DFT results

monoclinic Pt$_{3}$Si, (001) in-plane biaxial strain of +1.5%, no out-of-plane cell relaxation by CHGNet 0.3.0 (machine-learned potential) → energy relative to the unstrained structure 7.846 meV per atom, average in-plane normal stress (+ tensile, − compressive) 5.669 GPa
Sc$_{5}$InN$_{6}$ in P4/mmm, No. 123, -2% (001) biaxial strain by PET-MAD-S 1.6 (machine-learned potential) → energy relative to the unstrained structure 13.25 meV per atom, average in-plane normal stress (+ tensile, − compressive) -9.740 GPa
Fe$_{7}$Al in I4/mmm, No. 139, (001) in-plane biaxial strain of +3.6%, no out-of-plane cell relaxation by DFT-LDA → energy relative to the unstrained structure 37.99 meV per atom, average in-plane normal stress (+ tensile, − compressive) 14.14 GPa
AuPTe in Cm, +2.4% uniaxial strain along [010] by DFT (PBEsol) → energy relative to the unstrained structure 4.556 meV per atom, σ (uniaxial, tension positive) 2.741 GPa
iridium trioxide (IrO$_{3}$) in R$\bar{3}$c, No. 167, -1% (11$\bar{2}$0) biaxial strain by MACE-MPA-0 (machine-learned potential) → energy relative to the unstrained structure 1.690 meV per atom, average in-plane normal stress (+ tensile, − compressive) -2.426 GPa
Sn$_{3}$Mg$_{2}$Se$_{2}$Te$_{3}$ in Immm, No. 71, (001) in-plane biaxial strain of +1.5%, no out-of-plane cell relaxation by DFT (r2SCAN) → energy relative to the unstrained structure 4.395 meV per atom, average in-plane normal stress (+ tensile, − compressive) 1.647 GPa
aluminum telluride (Al$_{2}$Te$_{3}$) in I4$_{1}$md, No. 109, uniaxially strained by +2.4% along [110] by SG4 → energy relative to the unstrained structure 0.753 meV per atom, σ (uniaxial, tension positive) 0.335 GPa
C$_{4}$H$_{12}$Br$_{6}$O$_{4}$Ta$_{2}$ in P$\bar{1}$, No. 2, -1.5% (001) biaxial strain by r²SCAN+D3(BJ) → energy relative to the unstrained structure 0.572 meV per atom, average in-plane normal stress (+ tensile, − compressive) -0.449 GPa
Nb$_{2}$MoTe$_{6}$ in C2/m, No. 12, -1% (100) biaxial strain by r²SCAN+D3(BJ) → energy relative to the unstrained structure 1.752 meV per atom, average in-plane normal stress (+ tensile, − compressive) -0.916 GPa
La$_{4}$NiO$_{8}$ in Cmmm, No. 65, uniaxially strained by +0.5% along [001] by DFT (PBEsol) → energy relative to the unstrained structure 0.137 meV per atom, σ (uniaxial, tension positive) 0.645 GPa
MgCd$_{3}$Zn$_{2}$S$_{6}$ in P3m1, No. 156, -3% (11$\bar{2}$0) biaxial strain by PET-MAD-S 1.6 (machine-learned potential) → energy relative to the unstrained structure 11.21 meV per atom, average in-plane normal stress (+ tensile, − compressive) -2.522 GPa
Hg2Zn3S5 in R3m, -3% uniaxial strain along [1-100] by PET-OMAD-S (machine-learned potential) → energy relative to the unstrained structure 3.748 meV per atom, σ (uniaxial, tension positive) -1.834 GPa
TaCo6Cu in P4/mmm, +3% uniaxial strain along [001], other dimensions held by EAM (force field) → energy relative to the unstrained structure 7.060 meV per atom, σ (uniaxial, tension positive) 6.170 GPa
calcium orthostannate (Ca$_{2}$SnO$_{4}$) in Pbam, No. 55, +1% (100) biaxial strain by PET-MAD-S 1.6 (machine-learned potential) → energy relative to the unstrained structure 1.988 meV per atom, average in-plane normal stress (+ tensile, − compressive) 2.444 GPa
Pt$_{4}$Ag$_{3}$Sn in I4/mmm, No. 139, -2.4% (110) biaxial strain by DFT (PBEsol) → energy relative to the unstrained structure 14.79 meV per atom, average in-plane normal stress (+ tensile, − compressive) -6.009 GPa
brookite titanium dioxide in Pbca, No. 61, -0.75% (001) biaxial strain by CHGNet 0.3.0 (machine-learned potential) → energy relative to the unstrained structure 0.884 meV per atom, average in-plane normal stress (+ tensile, − compressive) -1.737 GPa
NbRu$_{2}$Al$_{3}$ in P4/mmm, No. 123, shear strain of +3.38% between the [001] and [100] directions by PET-OMat-S (machine-learned potential) → energy relative to the unstrained structure 5.614 meV per atom, stress in shear 3.631 GPa
chalcopyrite cadmium germanium arsenide in I$\bar{4}$2d, No. 122, (110) in-plane biaxial strain of +1.5%, no out-of-plane cell relaxation by PET-OMat-S (machine-learned potential) → energy relative to the unstrained structure 4.298 meV per atom, average in-plane normal stress (+ tensile, − compressive) 1.677 GPa
WSe$_{3}$O$_{12}$ in C2, No. 5, uniaxially strained by +1% along [001] by PET-MAD-S 1.6 (machine-learned potential) → energy relative to the unstrained structure 0.760 meV per atom, σ (uniaxial, tension positive) 2.555 GPa
NaAgBaFeV$_{2}$O$_{8}$ in P3m1, No. 156, +2% (0001) biaxial strain by hybrid DFT (HSE06) → energy relative to the unstrained structure 5.542 meV per atom, average in-plane normal stress (+ tensile, − compressive) 3.444 GPa
Pb3CdSe2Te2 in R-3m, +0.75% biaxial strain in the (11-20) plane by PET-MAD-S 1.6 (machine-learned potential) → energy relative to the unstrained structure 0.616 meV per atom, average in-plane normal stress (+ tensile, − compressive) 0.421 GPa
WMo2S2Se4 in Cm, -1.2% biaxial strain in the (001) plane by GFN1-xTB (tight binding) (remark: doubtful: it relaxed to a cell whose proportions differ from the given one's by over 8%) → energy relative to the unstrained structure 1.807 meV per atom, average in-plane normal stress (+ tensile, − compressive) -1.365 GPa
LaY$_{5}$Sb$_{6}$ in C2/m, No. 12, shear strain of +4.5% between the [100] and [010] directions by PET-OMat-S (machine-learned potential) → energy relative to the unstrained structure 5.925 meV per atom, stress in shear 1.381 GPa
CdZn$_{2}$SeTe$_{2}$ in P3m1, No. 156, uniaxially strained by +0.75% along [11$\bar{2}$0] by DFT (r2SCAN) → energy relative to the unstrained structure 0.198 meV per atom, σ (uniaxial, tension positive) 0.384 GPa
chalcopyrite zinc tin arsenide in I$\bar{4}$2d, No. 122, -0.75% (001) biaxial strain by PET-OMat-S (machine-learned potential) → energy relative to the unstrained structure 0.664 meV per atom, average in-plane normal stress (+ tensile, − compressive) -0.551 GPa
Co$_{4}$PtNi$_{3}$ in C2/m, No. 12, (100) in-plane biaxial strain of -2.25%, no out-of-plane cell relaxation by EAM (force field) → energy relative to the unstrained structure 16.91 meV per atom, average in-plane normal stress (+ tensile, − compressive) -11.32 GPa
VPt$_{3}$Zn$_{2}$ in P4/mmm, No. 123, (001) in-plane biaxial strain of +1.6%, no out-of-plane cell relaxation by SevenNet-l3i5 (machine-learned potential) → energy relative to the unstrained structure 9.270 meV per atom, average in-plane normal stress (+ tensile, − compressive) 6.080 GPa
Na$_{2}$Li$_{2}$MgZnTe$_{4}$ in Cm, No. 8, [010] axis strained by +3.6%, remaining dimensions unchanged by PET-OMAD-S (machine-learned potential) → energy relative to the unstrained structure 5.156 meV per atom, σ (uniaxial, tension positive) 1.661 GPa
In$_{2}$AsP in P4/mmm, No. 123, shear strain of +2.25% between the [001] and [110] directions by DFT (r2SCAN) (remark: doubtful: the k-mesh, or the interpolation on it, may be too coarse) → energy relative to the unstrained structure 0.495 meV per atom, stress in shear 0.461 GPa
wurtzite-stannite MgCu$_{2}$SiSe$_{4}$, (010) in-plane biaxial strain of +4.5%, no out-of-plane cell relaxation by MACE-MPA-0 (machine-learned potential) → energy relative to the unstrained structure 32.55 meV per atom, average in-plane normal stress (+ tensile, − compressive) 4.629 GPa
Ca$_{2}$MgRhO$_{6}$ in R$\bar{3}$, No. 148, (0001) in-plane biaxial strain of -3.6%, no out-of-plane cell relaxation by DFT (r2SCAN) (remark: not the ground state; doubtful) → energy relative to the unstrained structure 39.33 meV per atom
Cs$_{4}$Au$_{2}$AsP in Amm2, No. 38, uniaxially strained by -0.8% along [100] by PET-OMAD-S (machine-learned potential) → energy relative to the unstrained structure 0.106 meV per atom, σ (uniaxial, tension positive) -0.124 GPa